Computed values

reaction Ru(dmbd)(CO)3* → Ru(CH3C(CH)C(CH2)CH3)(CO)3* + H* on Ru(0001) precovered with 7.5 H per nm², 1.59 nm² cell, dmbd: 2,3-dimethylbutadiene by harmonic transition-state theory on r2SCAN+rVV10//rev-vdW-DF2 (remark: the same calculation in rev-vdW-DF2 missed its lab check on clean surfaces' barriers; DFT didn't follow the whole path; may be too fast, as any rise to the separated fragments isn't counted) → log10 of the unblocked reaction probability per gas-surface encounter at 300 °C (no blocking by the layer) 0.0
MoO2I2(ads) → MoOI2(ads) + O(ads) on the Mo(111) surface by harmonic transition-state theory on RPBE//rev-vdW-DF2 (remark: it probably has a faster way to split) → log10 of the fraction of gas-phase collisions with the surface that lead to reaction at 300 °C 0.0